Calculated properties

Task: estimate the r2SCAN result for V3Cr3Ge2 [Ia-3d, no. 230].
Answer: ρ 7.46 g/cc, formation energy with respect to competing phases 32 meV/atom, E_coh per atom 4.25 eV per atom and total DOS at the Fermi energy 0.39 per eV per atom

Q: What does r2SCAN+rVV10 give for LiCuB3N3I2 [P21] (no spin)?
A: The ρ is 3.79 g/cc and the E_coh per atom is 5.33 eV per atom.

Q: What does r2SCAN give for Y2ScN3 [P-3m1, no. 164]?
A: The ρ is 5.40 g/cc, the formation energy with respect to competing phases is 52 meV/atom and the E_coh per atom is 6.42 eV per atom.

Task: estimate the r2SCAN result for LiZr3N4 [Pm-3m, no. 221].
Answer: ρ 6.10 g/cc, formation energy with respect to competing phases 43 meV/atom, E_coh per atom 6.46 eV per atom and total DOS at the Fermi energy 0.13 per eV per atom

Q: What does r2SCAN give for La9ScAl4S21 [R3, no. 146]?
A: The ρ is 4.16 g/cc and the E_coh per atom is 5.49 eV per atom.

In the lab, VO2 (P42/mnm) shows a density of 4.67 g/cm³ (rutile). In the lab, VO2 (monoclinic, P21/c) shows a cohesive energy of 5.9241 eV per atom (0 K).
Q: What does r2SCAN give for rutile vanadium dioxide [P42/mnm, no. 136]?
A: The ρ is 4.72 g/cc, the formation energy with respect to competing phases is 14 meV/atom, the E_coh per atom is 6.08 eV per atom and the total DOS at the Fermi energy is 0.43 per eV per atom.

Task: estimate the r2SCAN result for ScAg8As [Cmcm, no. 63].
Answer: ρ 9.17 g/cc, formation energy with respect to competing phases 80 meV/atom, E_coh per atom 3.22 eV per atom and total DOS at the Fermi energy 0.29 per eV per atom

In experiments on ZrSi (Pnma), the density is 5.6 g/cm³.
Task: estimate the r2SCAN result for FeB-type zirconium monosilicide.
Answer: ρ 5.61 g/cc, formation energy with respect to competing phases -102 meV/atom, E_coh per atom 6.16 eV per atom and total DOS at the Fermi energy 0.22 per eV per atom

Q: What does r2SCAN give for Li2BeTe2 [I-42d]?
A: The ρ is 4.26 g/cc, the formation energy with respect to competing phases is 77 meV/atom and the E_coh per atom is 3.13 eV per atom.

Task: estimate the r2SCAN result for LiAlSiS4 [I-4, no. 82].
Answer: ρ 2.17 g/cc, formation energy with respect to competing phases 18 meV/atom and E_coh per atom 4.24 eV per atom

As measured, CoSbSe (marcasite type, Pnnm) has a density of 7.68 g/cm³ (298 K, X-ray density).
Task: estimate the r2SCAN result for CoSbSe [Pca21, no. 29].
Answer: ρ 7.95 g/cc, formation energy with respect to competing phases 27 meV/atom and E_coh per atom 3.54 eV per atom

Task: estimate the PBEsol result for HfTa3C2N2 [P4/mmm, no. 123].
Answer: ρ 14.69 g/cc, formation energy with respect to competing phases 95 meV/atom and total DOS at the Fermi energy 0.34 per eV per atom